First-principles data

- non-crystalline SiO2 of normal mass density from a bond-switching simulation, one HCl molecule, at one cell's bottleneck, in a ring of 9 Si and 9 O atoms, centred 1.92 Å from the nearest atom of the undisturbed glass, closest contact H to O 2.20 Å: r²SCAN+rVV10 (remark: the glass is a bond-switching model) length of the hop over the barrier 6.2 Å, largest net move of an atom of the glass in the hop over the barrier 0.1 Å, barrier of that single hop from its shallower side (at coarser settings) 1.68 eV, barrier of that single hop from its deeper side (at coarser settings) 1.71 eV